Simulation summary

Crystal & Symmetry & Case & Functional & Remark & Result \\
\hline
ordered Ba$_{0.8}$Ca$_{0.2}$Te & No. 166 & - & DFT-HSE06 & - & cell parameter a 4.884 Å; lattice parameter c 59.95 Å; density ρ 4.937 g/cm^3; average nearest-neighbor distance ⟨d$_{NN}$⟩ 3.437 Å \\
La3YIn2Se3S3 & Cm & - & r2SCAN+SOC & - & calculated energy band gap 0.00 eV \\
AlGa$_3$N$_3$Sb & No. 160 & - & DFT-r2SCAN & - & volume per atom 15.2 Å^3/atom \\
RbLiCu2Br4 & I222 & - & HSEsol & without LO-TO splitting & highest optical phonon frequency at Γ 312 cm^-1 \\
Al$_7$Ru & No. 65 & - & PET-MAD-S 1.6 (machine-learned potential) & - & lowest Γ-point phonon frequency excluding acoustic modes (imaginary reported as negative) 114.5 cm^-1 \\
GaSe$_3$Y & No. 160 & - & rev-vdW-DF2 & doubtful: the gap is so narrow that the bands may be inverted & direction-averaged hole mass m$_h$ (harmonic mean) 0.455 m_e \\
K2HfWO6 & Fm-3m & - & TPSSh & - & volume per atom 13.0 Å^3/atom \\
Br$_5$GaLi$_4$ & No. 87 & - & PET-OMat-S (machine-learned potential) & - & lowest Γ-point phonon frequency excluding acoustic modes (imaginary reported as negative) -80.33 cm^-1 \\
Ca4AsBiO & I4mm & - & DFT-r2SCAN & - & lowest Γ-point phonon frequency excluding acoustic modes (imaginary reported as negative) 76.28 cm^-1; mean phonon thermal conductivity κ$_{ph}$ at a temperature of 300 K 2.950 W/(m K); κ$_L$ perpendicular to c at 300 K 3.349 W/(m K); average lattice thermal conductivity of the isotopically pure crystal at 300 K 2.969 W/(m K) \\
H$_5$IrSr$_2$ & No. 107 & +3.6% uniaxial strain parallel to [001] & DFT-PBEsol & - & calculated E$_g$^dir 0.668 eV \\
Mg2ZnO3 & Immm & - & MS-PBEl & - & heat of formation -1.80 eV per atom \\
Ni$_3$W & No. 139 & - & DFT-PBEsol & - & room-temperature resistivity 20.9 micro-ohm cm \\
wurtsalt N$_2$ZnZr & No. 156 & (0001) biaxial strain, ε = +1.5% & DFT (LDA) & - & strain energy E$_s$ 7.366 meV atom⁻¹; average of the two in-plane principal stresses (tension taken as positive) 6.503 GPa \\
AlIrLiTa & No. 216 & external pressure of 12 GPa & DFT-r2SCAN & - & lowest Γ-point phonon frequency excluding acoustic modes (imaginary reported as negative) 192.7 cm^-1; mean clamped-ion dielectric constant 18.38; zero-frequency electronic refractive index (directional average) 4.287; optical birefringence (extraordinary minus ordinary) 0.000 \\
HfSe$_8$Sn$_3$ & No. 164 & - & DFT (LDA) & - & mixing enthalpy with respect to P$\bar{3}$m1 SnSe$_2$ and P$\bar{3}$m1 HfSe$_2$ 50.02 meV atom⁻¹ \\
antiperovskite AsMg$_3$N & - & - & DFT-PBEsol & - & calculated E$_g$^dir 1.478 eV \\